- *MoOCl2 → *MoCl2 + *O over Mo(111): harmonic transition-state theory on rev-vdW-DF2 (remark: this method missed its lab check on barriers) log10 k_fwd (s⁻¹) at 200 °C 6.3, log10 k_fwd (s⁻¹) at 300 °C 7.6, log10 k_fwd (s⁻¹) at 400 °C 8.4, lg(k_rev/s⁻¹) at 300 °C, site-normalised, unit coverages 7.3
- copper [Fm-3m], B_i–S_Cu defect pair, 108-site supercell, 4.05 Å apart, sharing 1 host neighbour, B beside 6 Cu: PBEsol on rescaled r²SCAN geometries (remark: not checked against measurements; the lone B has another site of nearly the same energy) binding energy (positive for attraction) 0.014 eV
- orthorhombic antipolar HfO2 (space group No. 61, Pbca) containing calcium on 3.12% of its cation sites and charge-balancing oxygen vacancies on 1.56% of its O sites, stress-free, one quasi-random Hf31CaO63 cell: r²SCAN (remark: not checked against measurements) energy difference from the polar Pca2_1 phase, E − E(Pca2_1) -14.5 meV per formula unit
- IGZO [P2/m], N substituting for O next to Sn substituting for Ga, Ga and Zn ordered in rows, charge +1, spin 1/2, on the O site with 2 Ga and 2 Zn at a mean 2.03 Å, about C1 symmetry, nucleus: Zn with 4 O at 1.93 to 2.04 Å, 2.52 Å from the atom with the most spin: r²SCAN on HSE06 geometries (remark: the isotropic part lacks core polarization) ⁶⁷Zn Fermi contact parameter a -21.1 MHz, axial hyperfine parameter b(⁶⁷Zn) (where A∥ = a + 2b) 2.96 MHz